First-principles data

compound	symmetry	case	method	calculated smallest direct gap [eV]	experiment
SnSSe	P3m1	+1.6% biaxial strain parallel to (0001)	r2SCANh	1.559	-
ordered NaCl₀.₆I₀.₄	C2/m	+1% biaxial strain parallel to (001)	HSE06@PBE	4.429	-
NaLaTi2O6	Amm2	-	HSE06 hybrid DFT	3.971	-
ordered CdS₀.₅Se₀.₅	P4̄m2	+3% biaxial strain parallel to (110)	mBJ	1.923	-
LiBiI4	Imma	-0.5% biaxial strain in the (001) plane	HSE06@PBE	2.668	-
TiSi2O6	C2	-1% biaxial strain in the (100) plane	DFT (PBE)	4.259	-
tetragonal barium metatitanate	-	-	DFT (PBE)	2.358	smallest direct gap 3.13 eV (tetragonal, single crystal, 298 K, from k^2 extrapolation, optical absorption edge)
ScPb₂SbO₆	P4/mmm	under 4 GPa pressure	r2SCAN meta-GGA	2.676	-